Computed values

| Formula | Space group | Case | Theory | Remark | Result |
|---|---|---|---|---|---|
| hexagonal ordered W$_{0.5}$Mo$_{0.5}$S$_{2}$ | #187 | - | GFN1-xTB (tight binding) | doubtful: it relaxed to a cell whose proportions differ from the given one's by over 8% | bulk modulus B 59 GPa |
| trigonal ordered In$_{0.5}$Ga$_{0.5}$P$_{0.5}$Sb$_{0.25}$As$_{0.25}$ | #156 | 2:2 superlattice | PET-MAD-S 1.6 (machine-learned potential) | - | ΔH$_{f}$ -0.3 eV per atom |